First-principles data

Calculations on KBiSTe in Cm, #8 with GGA-PBEsol yield an energy of formation of -0.6 eV/atom.

Calculations on Ru4CuGa5 in P4/mmm, #123 with TM yield a density of states within about 0.2 eV of the Fermi level of 0.612 states/eV per atom.

Calculations on Hf3Zr3GaBi2 in P-62m, #189 (+1.5% biaxial strain in the (11-20) plane) with MACE-MPA-0 (machine-learned potential) yield an energy relative to the unstrained cell of 4.860 meV/atom and a mean in-plane stress, positive in tension of 2.296 GPa.

With GGA-PBEsol, we obtain for KMgAsO4 in I-4, #82 a lowest optical phonon at the zone centre (negative if imaginary) of 87.28 cm⁻¹, a mean electronic relative permittivity of 2.403, a long-wavelength refractive index (mean over directions) of 1.550 and a birefringence (extraordinary less ordinary index) of -0.004.

With optB88-vdW, we obtain for Ag5Pd3Al in Imm2, #44 (+1.2% biaxial strain in the (010) plane) a density of states within about 0.2 eV of the Fermi level of 0.286 states/eV per atom.

Calculations on Cd2Pb3S3Se2 in Imm2, #44 with PET-OMAD-S (machine-learned potential) (remark: without LO-TO splitting) yield a top optical phonon of 246 cm-1.

Calculations on Pb2LaBiO6 in C2/m, #12 with GGA-PBEsol yield a lowest optical phonon at the zone centre (negative if imaginary) of -35.79 cm⁻¹.

With r²SCAN, we obtain for Mg8SSe7 in P3m1 (-3% biaxial strain in the (0001) plane) a hole mass (harmonic mean over directions) of 0.758 m_e, an energy relative to the unstrained cell of 13.43 meV/atom and a mean in-plane stress, positive in tension of -2.852 GPa.

Calculations on MgZrPd2 in Cmmm, #65 with PET-OMAD-S (machine-learned potential) yield a volume of 17 Å³/atom.

With PET-MAD-S 1.6 (machine-learned potential), we obtain for WMo11 in Immm, #71 (+3.6% shear strain between [001] and [010]) an energy relative to the unstrained cell of 6.376 meV/atom and a shear stress of 3.583 GPa.

Calculations on Ni4In in Imma, #74 with PET-OMat-S (machine-learned potential) yield a shear modulus (Hill average) of 47.20 GPa, a Young's modulus (Hill average) of 129.0 GPa, a Poisson's ratio (Hill average) of 0.366, a longitudinal speed of sound in a polycrystal of 4.936 km/s, a transverse speed of sound in a polycrystal of 2.268 km/s and an elastic Debye temperature of 326.5 K.

Calculations on Co2PdPtNi5 in P-1 (P-1 order with 100% unlike pairs) with GGA-PBEsol (remark: doubtful: it relaxed to a cell whose proportions differ from the given one's by over 8%) yield an energy of formation of 0.0 eV/atom.

Calculations on Nb2AuC in P6_3/mmc, #194 (+2% biaxial strain in the (11-20) plane) with vdW-DF-cx yield a density of states within about 0.2 eV of the Fermi level of 0.541 states/eV per atom.

With r2SCAN+D3(BJ), we obtain for Bi3SbSeTe5 in Pm (+0.5% biaxial strain in the (001) plane) an energy relative to the unstrained cell of 0.356 meV/atom and a mean in-plane stress, positive in tension of 0.351 GPa.

Calculations on Ta6W5Ru in Immm, #71 with GGA-PBEsol yield a density of states within about 0.4 eV of the Fermi level of 0.537 states/eV per atom, a shear modulus (Hill average) of 110.0 GPa, a Young's modulus (Hill average) of 290.3 GPa, a Poisson's ratio (Hill average) of 0.319, a longitudinal speed of sound in a polycrystal of 4.816 km/s and a transverse speed of sound in a polycrystal of 2.483 km/s.

With PET-MAD-S 1.6 (machine-learned potential), we obtain for TiCuGa2 in Cmcm, #63 (on the lattice of ScCuGa2) a shear modulus (Hill average) of 42.02 GPa, a Young's modulus (Hill average) of 108.9 GPa, a Poisson's ratio (Hill average) of 0.296, a longitudinal speed of sound in a polycrystal of 4.706 km/s, a transverse speed of sound in a polycrystal of 2.532 km/s and an elastic Debye temperature of 334.8 K.